First-principles data

* Al₃Ni₂ (P-3m1, No. 164), In dopant on an Al site, the lowest of the inequivalent sites: optB86b-vdW on r2SCAN geometries (remark: not checked against measurements) heat of solution of indium (references: bulk In and bulk Al) 1.03 eV